ZrCuKS3 (space group Cmcm, No. 63)
functional: r2SCAN
calculated density: 3.71 g/cm3
ΔE vs. competing phases: -73 meV per atom
atomization energy per atom: 4.71 eV atom⁻¹

Sc6SbS4 (space group Cmcm, No. 63)
functional: r2SCAN
calculated density: 4.05 g/cm3
ΔE vs. competing phases: 20 meV per atom
atomization energy per atom: 5.27 eV atom⁻¹
Fermi-level density of states: 0.65 per eV per atom

Hg12Cd11TiO24 (space group C2/m)
functional: r2SCAN
calculated density: 8.70 g/cm3
ΔE vs. competing phases: 45 meV per atom
atomization energy per atom: 2.83 eV atom⁻¹
Fermi-level density of states: 0.09 per eV per atom

orthorhombic Cs3Sb2Cl9
functional: r2SCAN+rVV10
calculated density: 3.60 g/cm3
ΔE vs. competing phases: -18 meV per atom
atomization energy per atom: 3.13 eV atom⁻¹

Ra2Ge (space group Fm-3m, No. 225)
functional: r2SCAN
calculated density: 6.20 g/cm3
ΔE vs. competing phases: 22 meV per atom
atomization energy per atom: 2.72 eV atom⁻¹
Fermi-level density of states: 0.07 per eV per atom

PtLa3Si3 (space group Imm2, No. 44)
functional: r2SCAN+rVV10
calculated density: 6.81 g/cm3
ΔE vs. competing phases: 36 meV per atom
atomization energy per atom: 5.72 eV atom⁻¹
Fermi-level density of states: 0.58 per eV per atom

Sr4CdO5 (space group I4/m)
functional: r2SCAN
calculated density: 5.54 g/cm3
ΔE vs. competing phases: 19 meV per atom
atomization energy per atom: 4.86 eV atom⁻¹

Rh2Y2Si (space group Immm, No. 71)
functional: r2SCAN
calculated density: 7.01 g/cm3
ΔE vs. competing phases: 62 meV per atom
atomization energy per atom: 5.73 eV atom⁻¹
Fermi-level density of states: 0.68 per eV per atom

SnHgAg2Te2Se2 (space group C2, No. 5)
functional: r2SCAN+rVV10
calculated density: 6.53 g/cm3
ΔE vs. competing phases: 39 meV per atom
atomization energy per atom: 2.82 eV atom⁻¹

Al2Zn3S6 (space group R3, No. 146)
functional: r2SCAN
calculated density: 3.23 g/cm3
ΔE vs. competing phases: 25 meV per atom
atomization energy per atom: 3.75 eV atom⁻¹

chalcopyrite GaAgTe2
functional: r2SCAN+rVV10
calculated density: 5.96 g/cm3
ΔE vs. competing phases: -25 meV per atom
atomization energy per atom: 3.10 eV atom⁻¹
experimental value: density = 5.96 g/cm³ (chalcopyrite), cohesive energy = 2.81 eV per atom (heat of atomization)

Ca3N2 (space group P-3m1, No. 164)
functional: r2SCAN
calculated density: 2.87 g/cm3
ΔE vs. competing phases: 87 meV per atom
atomization energy per atom: 4.03 eV atom⁻¹
experimental value: Ca3N2 (γ, orthorhombic): density = 2.73 g/cm³ (theoretical (X-ray) density)

Ni8MgLaB2 (space group P6/mmm, No. 191)
functional: r2SCAN
calculated density: 7.50 g/cm3
ΔE vs. competing phases: -13 meV per atom
atomization energy per atom: 4.94 eV atom⁻¹
Fermi-level density of states: 0.27 per eV per atom

Bi2Ca2Ba2S (space group I4/mmm, No. 139)
functional: r2SCAN+rVV10
calculated density: 5.31 g/cm3
ΔE vs. competing phases: -31 meV per atom
atomization energy per atom: 4.00 eV atom⁻¹

CuScSi (space group Pnma, No. 62)
functional: r2SCAN
calculated density: 4.87 g/cm3
ΔE vs. competing phases: -42 meV per atom
atomization energy per atom: 4.89 eV atom⁻¹
Fermi-level density of states: 0.30 per eV per atom
experimental value: density = 4.81 g/cm³ (TiNiSi type, X-ray density, X-ray diffraction)

Fe2GeO5 (space group P-1, No. 2)
functional: r2SCAN+U
calculated density: 4.95 g/cm3
ΔE vs. competing phases: 28 meV per atom

Nd5Ge3O (space group P6_3/mcm, No. 193)
functional: r2SCAN
calculated density: 7.25 g/cm3
Fermi-level density of states: 0.391 per eV per atom

La2C2Se (space group C2/c, No. 15)
functional: PBEsol
calculated density: 6.02 g/cm3
ΔE vs. competing phases: -12 meV per atom
Fermi-level density of states: 0.31 per eV per atom

Ba4CoO6 (space group R-3c)
functional: r2SCAN
calculated density: 6.35 g/cm3
atomization energy per atom: 5.07 eV atom⁻¹

V2GaO5 (space group P-1, No. 2)
functional: r2SCAN+U
calculated density: 5.09 g/cm3
ΔE vs. competing phases: 1 meV per atom

fcc In, spin-paired calculation
functional: r2SCAN+rVV10
calculated density: 7.43 g/cm3
atomization energy per atom: 2.65 eV atom⁻¹
Fermi-level density of states: 0.432 per eV per atom
experimental value: In (I4/mmm): cohesive energy = 244 kJ/mol (enthalpy of atomization); In (distorted ccp, I4/mmm): density = 7.31 g/cm³

Ti4BaO9 (space group Pmmn, No. 59)
functional: r2SCAN
calculated density: 4.50 g/cm3
ΔE vs. competing phases: 9 meV per atom
atomization energy per atom: 6.67 eV atom⁻¹
experimental value: density = 4.55 g/cm³ (orthorhombic)

Cu2LuSi2 (space group I4/mmm, No. 139)
functional: r2SCAN
calculated density: 7.92 g/cm3
ΔE vs. competing phases: -77 meV per atom
atomization energy per atom: 4.86 eV atom⁻¹
Fermi-level density of states: 0.19 per eV per atom

AlHf2Si (space group Amm2, No. 38)
functional: r2SCAN
calculated density: 9.52 g/cm3
ΔE vs. competing phases: 51 meV per atom
atomization energy per atom: 5.91 eV atom⁻¹
Fermi-level density of states: 0.47 per eV per atom